DFT results

Formula & Symmetry & System & Theory & Remark & Result \\
\hline
RbKTlFeO4 & I-4 & - & PBEsol+U & not the ground state & volume 18 Å³/atom \\
Zr3Co2Cu3 & P-62m & (10-10) surface, 5.7 Å film & GGA-PBEsol & - & calculated band gap 0.0 eV \\
Au$_{13}$Ag$_3$ & Amm2 & Cu-on-Ag substitution (next to 2 Ag and 10 Au), 1 of 6 replaced & DFT-LDA & doubtful: it includes the strain energy of another functional's geometry & substitution energy 0.3 eV \\
Zr$_3$CN & R3m & Mo-on-Zr substitution (next to 3 N), 1 of 21 replaced & r²SCAN & - & density of states within about 0.4 eV of the Fermi level 0.501 states/eV per atom \\
ScPb$_2$BiO$_6$ & P2$_1$/c & (010) slab, t$_{film}$ = 5.8 Å & r²SCAN+rVV10 & - & surface energy 0.9 J/m2 \\
TiNb$_{10}$ & C2/m & - & r²SCAN & - & density of states within about 0.4 eV of the Fermi level 1.415 states/eV per atom \\
rubidium & I4/mmm & (001) slab, t$_{film}$ = 10.7 Å & MACE-MPA-0 (machine-learned potential) & doubtful & surface energy 0.0 J/m2 \\
Sr$_2$FeO$_3$ & Immm & - & TM & - & calculated band gap 0.0 eV \\